Simulation summary

PBEsol+DMFT run on RbCuMnS2 (rubidium copper manganese sulfide) [I-4m2] finished: largest lasting magnetic moment of any d shell in the paramagnetic regime = 4.705 Bohr magnetons, maximum instantaneous local moment of a d shell = 4.737 Bohr magnetons
DFT-HSE06 run on Ca-Rh-Pt-Sn compound Ca2Rh3PtSn4 [P-4m2], neutral calcium vacancy, supercell of 30 atoms finished: D(E) averaged from about 0.4 eV below to about 0.4 eV above E_F = 0.433 states/eV per atom
BEEF-vdW run on ZrTiSe4 (zirconium titanium selenide) [P2/m], tungsten incorporated on the zirconium sublattice, 1 out of 4 finished: D(E) averaged from about 0.4 eV below to about 0.4 eV above E_F = 0.440 states/eV per atom
SG4 run on Ag-Cu compound Ag2Cu [C2/m], cadmium incorporated on the silver sublattice (site 3 of 3), 1 out of 24 finished: D(E) averaged from about 0.4 eV below to about 0.4 eV above E_F = 0.287 states/eV per atom
DFT-HSE06 run on AgSAsO [P21], neutral arsenic antisite on the sulfur site (site 1 of 2), 32-atom simulation cell, with respect to the elemental phases (remark: doubtful: it includes the strain energy of another functional's geometry) finished: E_form = 1.70 eV
DFT-PBEsol run on Ti4NiBi2 [I4/mcm] finished: cell volume per atom = 18.7 Å^3/atom
PET-MAD-S 1.6 (machine-learned potential) run on Mg-Zr-Ir compound Mg3ZrIr4 [Im-3m], neutral zirconium vacancy, 32-atom simulation cell, with respect to the elemental phases finished: E_form = 5.67 eV
OFR2 run on Y5Ge3 (yttrium germanide) [P63/mcm], hafnium incorporated on the yttrium sublattice (8-fold site), 1 out of 20 (remark: doubtful: it includes the strain energy of another functional's geometry) finished: ΔE_sub = 0.78 eV
TASK run on CdSn4Te5 (cadmium tin telluride) [I4], (110) facet, 20.9 Å thick finished: electron affinity = 3.94 eV
DFT-HSE06 run on zinc silicon phosphide [C2] finished: unit-cell parameter a = 5.264 Å, lattice parameter b = 5.264 Å, c-axis length = 5.495 Å, mass per unit volume = 3.389 g/cm³, mean distance to the closest neighbouring atom = 2.297 Å, Si–neighbour distance averaged over the 4 closest atoms = 2.280 Å; vs measured: ZnSiP2 (I-42d): density = 3.35 g/cm³ (298 K, pycnometry)
DFT (LDA) run on vanadium diselenide [R3m], sheet, N = 2 layers finished: net magnetic moment μ = 0.28 Bohr magnetons per atom
DFT-r2SCAN run on Mo2VSe5Te [Cm], sheet, 1 layer thick finished: maximum site-projected spin moment = 0.933 Bohr magnetons
mBEEF run on Ta-Mo compound Ta3Mo5 [I4/mmm], (100) facet, 11.2 Å thick finished: E_vac − E_F = 4.55 eV
r2SCAN+D4+SOC run on Ba-Ga compound BaGa [I4/mmm], (100) facet, 14.6 Å thick finished: D(E) averaged from about 0.2 eV below to about 0.2 eV above E_F = 0.954 states/eV per atom
HSEsol run on SrIrSi (strontium iridium silicide) [P4/nmm], (100) facet, 8.2 Å thick (remark: doubtful: it includes the strain energy of another functional's geometry) finished: surface energy γ = 1.26 J m⁻²
rev-vdW-DF2 run on VPt2S3Se3 [Cm], sheet, 1 layer finished: ΔE_f = -0.43 eV per atom